C7H6N2 in P2_1, pressure: 1.5 GPa by DFT (LDA) (remark: doubtful) => mean electron effective mass 3.02 electron masses
carbon diselenide in Pa-3, pressure: 1 GPa by r2SCAN+D3(BJ) => enthalpy relative to the R-3c structure -2.120 meV/atom
Ta4Cr2C3 (tantalum chromium carbide) in P3m1 by r2SCAN+rVV10 => volume 12.4 Å³ per atom
Co-Pt-Cu compound CoPt2Cu3 in Pmmm by r2SCAN-L (remark: doubtful: it includes the strain energy of another functional's geometry) => formation energy -0.07 eV per atom
Ti-Ni-Zn compound TiNi6Zn in P-6m2 by DFT-r2SCAN => formation energy -0.24 eV per atom
IrRh2Co2Cu3 in Fmmm by DFT-PBEsol => formation energy 0.16 eV per atom
CuBiSb (copper bismuth antimonide) in I4mm, constrained to the CuInSb lattice by HSE06+D3(BJ) => density of states within about 0.2 eV of the Fermi level 0.474 states/eV per atom
Pb4GaTaO8 (lead gallium tantalum oxide) in Cmmm, constrained to the Ba4GaTaO8 lattice by mBJ => mean electron effective mass 0.44 electron masses